MoO adsorbed on Mo(110) with an C precoverage of 7.1 nm⁻², surface cell area 1.12 nm² / optB88-vdW//rev-vdW-DF2 (remark: the same calculation in rev-vdW-DF2 missed its lab check on clean surfaces; the surface itself rearranges; the layer rearranges into a higher form than its reference, and a lower one may exist; the layer has a lower arrangement that the search missed; the search may have missed a lower arrangement of the layer; may include a further rebuilding of the surface) / formation energy (against Mo(s), H2O(g) and H2(g)): -2.28 eV / change in adsorption energy from the clean surface (positive if weaker): -1.87 eV
CH2C(CH)CH2 adsorbed on Ru(0001) precovered with 12.6 O per nm², 1.59 nm² cell / RPBE//rev-vdW-DF2 (remark: the same calculation in rev-vdW-DF2 missed its lab check on clean surfaces) / formation energy (against CH4(g) and H2(g)): 6.73 eV
OH adspecies on the Al termination of Al3Ta(110) / RPBE//rev-vdW-DF2 (remark: the same calculation in rev-vdW-DF2 missed its lab check) / formation energy (against H2O(g) and H2(g)): -1.13 eV
CHCHCCH on the Si-terminated IrSi(011) surface (axes b < a < c) / optB88-vdW//rev-vdW-DF2 (remark: the same calculation in rev-vdW-DF2 missed its lab check) / formation energy (against CH4(g) and H2(g)): 4.63 eV
Rh(CH2CHCH) adsorbed on Rh(211) / RPBE//rev-vdW-DF2 (remark: the same calculation in rev-vdW-DF2 missed its lab check) / formation energy (against Rh(s), CH4(g) and H2(g)): 3.37 eV
MoH2(cyclo[CCHCHCHCH])Cp adsorbed on Si-terminated Mo3Si(110) / r²SCAN+rVV10//rev-vdW-DF2 (remark: the same calculation in rev-vdW-DF2 missed its lab check) / formation energy (against Mo(s), CH4(g) and H2(g)): 10.68 eV
atomic O adsorbed on Ru/Si-terminated CsCl-type RuSi(110) precovered with 13.4 O per nm², 0.97 nm² cell / r²SCAN+rVV10//rev-vdW-DF2 (remark: the same calculation in rev-vdW-DF2 missed its lab check on clean surfaces; the surface itself rearranges; the layer rearranges into a lower form than its reference; may include a further rebuilding of the surface) / formation energy (against H2O(g) and H2(g)): -0.67 eV / change in adsorption energy from the clean surface (positive if weaker): -0.36 eV
SiCl2CH3 adsorbed on Si-terminated hexagonal MoSi2(10-11) / r²SCAN+rVV10//rev-vdW-DF2 (remark: the same calculation in rev-vdW-DF2 missed its lab check) / formation energy (against CH4(g), SiH4(g), HCl(g) and H2(g)): -2.32 eV